A Si atom (bonded to 4 Si at 2.33 to 2.35 Å; 2.9 Å into the Si0.75Ge0.25 from the interface) in a stack of SiO2 on Si0.75Ge0.25(110) strained to Si was studied in r²SCAN ΔSCF on HSE06 geometries (remark: atoms' shifts narrowly missed their lab check; one small model of the interface; the frozen core made Si's shifts 12% too large in test molecules), where its core-level shift (CLS) of Si 2p from its mean binding energy at interior sites of the Si0.75Ge0.25 equals -0.14 eV.
fluorine transfer from adsorbed Al(N(CH3)2)F to the Al/Rh-terminated RhAl(110) surface leaving adsorbed Al(N(CH3)2) was studied in harmonic transition-state theory on optB88-vdW//rev-vdW-DF2 (remark: the same calculation in rev-vdW-DF2 missed its lab check on barriers), where its log10 of the forward rate constant in s⁻¹ at 200 °C equals 2.1, its log10 of the forward rate constant in s⁻¹ at 300 °C equals 4.2, its log10 of the forward rate constant in s⁻¹ at 400 °C equals 5.6 and its lg(k_rev/s⁻¹) at 300 °C, site-normalised, unit coverages equals 11.5.